Calculations on an O atom (bonded to 2 In and 2 Zn; 2.71 Å from the defect) at an O vacancy holding one H (charge -1; as H on metal; the missing O was bonded to 1 In and 3 Zn; nearest metals Zn at 1.5 Å, Zn at 2.0 Å, Zn at 2.1 Å, In at 2.1 Å and In at 3.5 Å) in amorphous ternary oxide containing indium and zinc in a mole ratio of 1 to 3 with DFT-r2SCAN (remark: not checked against measurements; a learned potential made the glass; it may ionize in a larger cell; metals trap two of the electrons, and in HSE06 such forms are almost never as stable as charge +1; without the cell's charged background, about 0.2 eV higher per unit of positive charge; with the core hole its sign may differ) yield an O 1s XPS binding energy shift (initial-state approximation) referenced to the mean of all O sites in the defect-free film of 0.39 eV and an initial-state contribution to the O 1s binding energy shift, referenced to the same atom with no defect present of 0.12 eV.
Calculations on N trapped at a vacancy of Ti in TiSi [Pnma] (N next to 2 Si and 3 Ti, including the vacancy's formation, N taken from NH3 with release of H2, removed Ti referred to the pure element) with RPBE on rescaled r2SCAN geometries (remark: not checked against measurements) yield a solution energy without ZPE correction of 4.24 eV and a solution energy including r2SCAN zero-point energy of 3.82 eV.
With rev-vdW-DF2, we obtain for a single Cu adatom on β-Si3N4(10-10) with 4.5 NH2 and 4.5 NH per nm² (without surface reaction) (remark: the same calculation in r2SCAN+rVV10 missed its lab check; may include a change of the surface itself) an E_bind vs. free atom (> 0 if bound) of 1.03 eV.
Calculations on the gas-phase dissociative electron attachment e⁻ + YMe3 → YMe2⁻ + CH3 with B2GP-PLYP-D3(BJ)//ωB97X-D3(BJ) (remark: not checked against measurements) yield a thermodynamic threshold (T = 0 K) of 1.80 eV.